Calculated properties

formula  case  method  remark  result
breakdown of CHCC already adsorbed on Co/Si-terminated CoSi(100) into CH* and C2*  -  RPBE//rev-vdW-DF2  -  activation energy (E_a) relative to the adsorbed reactant state 1.75 eV
CH₂CC* → CH₂* + C2* on the Si-terminated C49-TiSi₂(021) surface (a < c < b)  -  optB88-vdW//rev-vdW-DF2  the same calculation in rev-vdW-DF2 missed its lab check  activation energy (E_a) relative to the adsorbed reactant state 1.18 eV
CH₂NH₂* → CHNH₂* + H* on the Sc/Si-terminated ScSi(010) surface (lattice constants c < a < b)  -  optB88-vdW//rev-vdW-DF2  the same calculation in rev-vdW-DF2 missed its lab check  activation energy (E_a) relative to the adsorbed reactant state 1.63 eV
Al(C₂H₅)Br(ads) → Al(C₂H₅)(ads) + Br(ads) on Al-terminated Al₃Ta(110)  -  r2SCAN+rVV10//rev-vdW-DF2  the same calculation in rev-vdW-DF2 missed its lab check; the saddle has no imaginary mode on a rigid slab; the top lies below the separated reactants or products  activation energy (E_a) relative to the adsorbed reactant state 0.43 eV
dissociation of adsorbed CH₃NC(CH₃)NCH₂ into adsorbed CH₃NC(CH₃)NCH and H on the Al/Co-terminated CoAl(110) surface  -  r2SCAN+rVV10//rev-vdW-DF2  the same calculation in rev-vdW-DF2 missed its lab check; the slab's lower magnetic state isn't used  activation energy (E_a) relative to the adsorbed reactant state 0.19 eV; apparent activation barrier, referenced to the gas-phase reactant -3.18 eV
H transfer from adsorbed acac to the Ni(111) surface to form adsorbed CH₃C(O)CHC(CH₂)O  acac: acetylacetonate  r2SCAN+rVV10//rev-vdW-DF2  the same calculation in rev-vdW-DF2 missed its lab check  activation energy (E_a) relative to the adsorbed reactant state 0.85 eV
loss of one H atom from adsorbed BH₃ to the Mo(110) surface, leaving BH₂* and H*, at an oxygen precoverage of 8.0 atoms per nm²  surface cell area 1.12 nm²  r2SCAN+rVV10//rev-vdW-DF2  the same calculation in rev-vdW-DF2 missed its lab check on clean surfaces' barriers; the layer rearranges into a higher form than its reference, and a lower one may exist  activation energy (E_a) relative to the adsorbed reactant state 0.26 eV
the reaction Mo(NH2)F5* → Mo(HF)(NH)F4* on Mo/N-terminated β-Mo2N(001)  -  rev-vdW-DF2  this method missed its lab check; only an estimate, as no saddle converged; further bonds break past the saddle; the top lies below the separated reactants or products  activation energy (E_a) relative to the adsorbed reactant state 0.60 eV
Si₃H₈(ads) → SiH₃SiHSiH₃(ads) + H(ads) on Si-terminated TaSi₂(101̄2)  -  RPBE//rev-vdW-DF2  the barrier may be too low, as DFT didn't follow the whole path; it probably has a faster way to split  activation energy (E_a) relative to the adsorbed reactant state 0.32 eV; apparent activation barrier, referenced to the gas-phase reactant 0.23 eV
the reaction CNH* → NH* + C* on Co(0001)  -  optB88-vdW//rev-vdW-DF2  the same calculation in rev-vdW-DF2 missed its lab check  activation energy (E_a) relative to the adsorbed reactant state 1.27 eV
Al–CH₂CHCH₂ bond cleavage in adsorbed Al(CH₂CHCH₂), giving Al* + CH₂CHCH₂*, on Al/Ni-terminated NiAl(110)  -  r2SCAN+rVV10//rev-vdW-DF2  the same calculation in rev-vdW-DF2 missed its lab check; the saddle has no imaginary mode on a rigid slab  activation energy (E_a) relative to the adsorbed reactant state 1.25 eV
SiI₃CH₃(ads) → CH₃(ads) + SiI₃(ads) on Si-terminated t-MoSi₂(112)  -  RPBE//rev-vdW-DF2  the surface itself rearranges; only an estimate, as no saddle converged; further bonds break past the saddle; the reactant is unbound in this method, so this means little  activation energy (E_a) relative to the adsorbed reactant state 0.75 eV